Computed values

With PBEsol on HSE06 geometries, we obtain for Ta on Hf's site in monoclinic HfO2 (P21/c) (charge -1, spin 1, about C1 symmetry, nucleus: O with 3 Hf at 2.13 to 2.23 Å and 1 Ta at 2.21 Å, 2.21 Å from the atom with the most spin) an isotropic ¹⁷O HFCC of 2.22 MHz, a uniaxial hyperfine constant b of the oxygen-17 nucleus (A∥ = a + 2b) of -2.11 MHz, a quadrupolar coupling constant χ of oxygen-17 of -1.07 MHz and a site spin magnetisation (Voronoi-cell integration) of 0.078 electrons.

Calculations on carbon incorporated on the aluminum sublattice complexed with the aluminum vacancy in alpha-aluminum oxide (charge +3, spin 5/2, about C1 symmetry, nucleus: O with 4 Al at 1.87 to 1.98 Å, 4.9 Å from the atom with the most spin, mean of 2 alike) with r2SCAN on HSE06 geometries (remark: in a test radical the isotropic part was over 25% off the all-electron value) yield an isotropic ¹⁷O HFCC of -6.36 MHz and a uniaxial hyperfine constant b of the oxygen-17 nucleus (A∥ = a + 2b) of -5.07 MHz.

Calculations on Ga on Si's site in alpha-quartz SiO2 (P3221) (charge +1, spin 1, about C1 symmetry, nucleus: O with 1 Si at 1.69 Å and 1 Ga at 1.93 Å, with the most spin, mean of 2 alike) with DD-PBE0 on HSE06 geometries (remark: HSE06, which gave the structure, may spread the hole too far) yield an isotropic ¹⁷O HFCC of -32.7 MHz, a uniaxial hyperfine constant b of the oxygen-17 nucleus (A∥ = a + 2b) of -67.1 MHz, a quadrupolar coupling constant χ of oxygen-17 of -14.4 MHz and a site spin magnetisation (Voronoi-cell integration) of 0.895 electrons.